We ran r2SCAN+rVV10 on a gallium adatom on gold (100) and found that its shortest interatomic distance to Au at the equilibrium adsorption site (lowest in energy) is 2.54 Å, its vertical adatom height in the most favourable adsorption site, referenced to the clean surface's outermost atom is 1.36 Å, its QTAIM (Bader) charge at the minimum-energy site is 0.60 e and its Hirshfeld spin moment (absolute value) of the adsorbed atom at its global-minimum adsorption site is 0.00 μ_B.